Simulation summary

Zn₀.₇₅Mg₀.₂₅Se/Hg₀.₃₁₂₅Mg₀.₆₈₇₅S grown on GaAs(001) by HSE06 with spin–orbit coupling -> electron barrier from the first layer into the second -0.541 eV, hole barrier from the first layer into the second 0.592 eV, theoretical first layer's gap 2.54 eV, theoretical second layer's gap 2.59 eV
In₀.₆₈₇₅Al₀.₃₁₂₅As/In₀.₅₆₂₅Al₀.₄₃₇₅As grown on In₀.₈₇₅Al₀.₁₂₅P(110) by HSE06 with spin–orbit coupling -> electron barrier from the first layer into the second 0.161 eV, hole barrier from the first layer into the second 0.132 eV, theoretical first layer's gap 1.04 eV, theoretical second layer's gap 1.33 eV
Al₀.₃₇₅Ga₀.₆₂₅As₀.₁₂₅Sb₀.₈₇₅/AlAs₀.₁₈₇₅Sb₀.₈₁₂₅ grown on Al₀.₁₂₅Ga₀.₈₇₅Sb(001) by HSE06 with spin–orbit coupling -> electron barrier from the first layer into the second 0.116 eV, hole barrier from the first layer into the second 0.336 eV, theoretical first layer's gap 0.979 eV, theoretical second layer's gap 1.43 eV
In₀.₁₈₇₅Al₀.₇₅Ga₀.₀₆₂₅As/In₀.₂₅Ga₀.₇₅As₀.₈₁₂₅P₀.₁₈₇₅ grown on GaAs(001) by HSE06 with spin–orbit coupling -> electron barrier from the first layer into the second -0.333 eV, hole barrier from the first layer into the second -0.341 eV, theoretical first layer's gap 1.84 eV, theoretical second layer's gap 1.17 eV
Hg₀.₅Zn₀.₅Se/CdS grown on InP(001) by HSE06 with spin–orbit coupling -> electron barrier from the first layer into the second 0.439 eV, hole barrier from the first layer into the second 0.808 eV, theoretical first layer's gap 0.845 eV, theoretical second layer's gap 2.09 eV
In0.875Al0.125As/In0.0625Ga0.9375Sb on InAs0.8125Sb0.1875(001) by HSE06 with spin–orbit coupling -> electron barrier from the first layer into the second 0.622 eV, hole barrier from the first layer into the second -0.552 eV, theoretical first layer's gap 0.342 eV, theoretical second layer's gap 0.412 eV
InP/In₀.₆₂₅Al₀.₃₇₅As grown on InP(110) by HSE06 with spin–orbit coupling -> electron barrier from the first layer into the second 0.0748 eV, hole barrier from the first layer into the second -0.297 eV, theoretical first layer's gap 1.38 eV, theoretical second layer's gap 1.16 eV
Ge/In0.3125Al0.25Ga0.4375As on Ge(110) by HSE06 with spin–orbit coupling (remark: this method failed a lab check: barrier for electrons) -> electron barrier from the first layer into the second 0.0200 eV
Al₀.₇₅Ga₀.₂₅N/In₀.₃₇₅Al₀.₆₂₅N grown on GaN(0001) by HSE06 with spin–orbit coupling -> electron barrier from the first layer into the second -1.32 eV, theoretical first layer's gap 4.54 eV
InAs₀.₁₈₇₅Sb₀.₈₁₂₅/InAs₀.₀₆₂₅Sb₀.₉₃₇₅ grown on InSb(001) by HSE06 with spin–orbit coupling (remark: a layer has next to no gap) -> electron barrier from the first layer into the second 0.111 eV, hole barrier from the first layer into the second -0.0125 eV, theoretical first layer's gap -0.130 eV, theoretical second layer's gap -0.0314 eV
In₀.₃₁₂₅Al₀.₃₇₅Ga₀.₃₁₂₅N/Al₀.₈₇₅Ga₀.₁₂₅N grown on Al₀.₀₆₂₅Ga₀.₉₃₇₅N(0001) by HSE06 with spin–orbit coupling -> electron barrier from the first layer into the second 1.56 eV, theoretical first layer's gap 2.67 eV, theoretical second layer's gap 4.83 eV
In₀.₁₈₇₅Al₀.₁₈₇₅Ga₀.₆₂₅As/AlAs₀.₈₁₂₅P₀.₁₈₇₅ grown on GaAs(001) by HSE06 with spin–orbit coupling -> electron barrier from the first layer into the second 0.00562 eV, hole barrier from the first layer into the second 0.618 eV, theoretical first layer's gap 1.34 eV, theoretical second layer's gap 1.96 eV
Zn₀.₅Cd₀.₅Se/Cd₀.₉₃₇₅Mg₀.₀₆₂₅S₀.₃₁₂₅Se₀.₆₈₇₅ grown on InP(001) by HSE06 with spin–orbit coupling -> electron barrier from the first layer into the second -0.235 eV, hole barrier from the first layer into the second 0.110 eV, theoretical first layer's gap 1.75 eV, theoretical second layer's gap 1.63 eV
In₀.₉₃₇₅Al₀.₀₆₂₅P/AlP₀.₃₇₅Sb₀.₆₂₅ grown on InP(001) by HSE06 with spin–orbit coupling -> electron barrier from the first layer into the second 0.405 eV, hole barrier from the first layer into the second -0.505 eV, theoretical first layer's gap 1.48 eV, theoretical second layer's gap 1.38 eV
Al₀.₁₈₇₅Ga₀.₈₁₂₅As₀.₅P₀.₅/GaAs₀.₈₁₂₅P₀.₁₈₇₅ grown on GaAs(001) by HSE06 with spin–orbit coupling -> electron barrier from the first layer into the second -0.136 eV, hole barrier from the first layer into the second -0.202 eV, theoretical first layer's gap 1.80 eV, theoretical second layer's gap 1.46 eV
GaP0.6875Sb0.3125/In0.125Al0.875P on GaAs(001) by HSE06 with spin–orbit coupling -> electron barrier from the first layer into the second -0.512 eV, hole barrier from the first layer into the second 1.00 eV, theoretical first layer's gap 1.46 eV, theoretical second layer's gap 1.95 eV
In0.0625Ga0.9375As/Al0.0625Ga0.9375As0.75Sb0.25 on GaAs(001) by HSE06 with spin–orbit coupling -> electron barrier from the first layer into the second 0.158 eV, hole barrier from the first layer into the second -0.323 eV, theoretical first layer's gap 1.19 eV, theoretical second layer's gap 1.03 eV
Si0.0625Ge0.9375/Si0.15625Ge0.84375 on Si(001) by HSE06 with spin–orbit coupling -> electron barrier from the first layer into the second -0.0458 eV, hole barrier from the first layer into the second 0.0993 eV, theoretical first layer's gap 0.498 eV, theoretical second layer's gap 0.552 eV
YScO₃/KTaO₃ grown on KNbO₃(001) by a dielectric-dependent hybrid with spin–orbit coupling (remark: this method failed a lab check: barrier for electrons) -> electron barrier from the first layer into the second -2.77 eV
AlAs/ZnSe grown on AlAs(110) by HSE06 with spin–orbit coupling (remark: this method failed a lab check: barrier for electrons) -> electron barrier from the first layer into the second -0.208 eV
Al0.125Ga0.875As0.375Sb0.625/GaAs0.5625Sb0.4375 on InP(110) by HSE06 with spin–orbit coupling -> electron barrier from the first layer into the second -0.297 eV, hole barrier from the first layer into the second 0.102 eV, theoretical first layer's gap 0.848 eV, theoretical second layer's gap 0.653 eV
β-In₀.₂₅Ga₁.₇₅O₃/β-Al₁.₂₅In₀.₂₅Ga₀.₅O₃ grown on β-Ga₂O₃(010) by a dielectric-dependent hybrid with spin–orbit coupling -> electron barrier from the first layer into the second 0.971 eV, theoretical first layer's gap 4.85 eV, theoretical second layer's gap 5.92 eV
KTaO₃/LaAl₀.₅Sc₀.₅O₃ grown on SrTiO₃(001) by a dielectric-dependent hybrid with spin–orbit coupling (remark: this method failed a lab check: barrier for electrons) -> electron barrier from the first layer into the second 2.73 eV
AlAs/Al0.25Ga0.75As0.125P0.875 on Al0.75Ga0.25As(001) by HSE06 with spin–orbit coupling -> electron barrier from the first layer into the second -0.0968 eV, hole barrier from the first layer into the second -0.204 eV, theoretical first layer's gap 1.99 eV, theoretical second layer's gap 1.69 eV